First-principles data

| Compound | System | Theory | Remark | Hf 4f7/2 chemical shift referenced to the substrate's own Hf 4f7/2 line [eV] | Hf 4f7/2 XPS shift due to final-state effects, measured from the substrate's own peak [eV] |
|---|---|---|---|---|---|
| monoclinic HfO<sub>2</sub>(-111) hydroxylated to 2.3 bridged and 2.3 terminal OH groups/nm² | surface Hf atom (bonded to 6 O, and to O of the adsorbate; 1.9 Å below the adsorbate-free surface's top heavy atom; one of 2 alike) beside the adsorbed product of the step Cr(CO)6 → Cr(CO)5* + CO, coverage 0.76 per nm² | r2SCAN ΔSCF on r2SCAN+rVV10 geometries | its lab check passed, but had no case like this; the product may have lower forms; less sure, as electrons probably drifted into a level that the hole pulls down; less sure for a transition metal in a compound | 0.16 | 0.03 |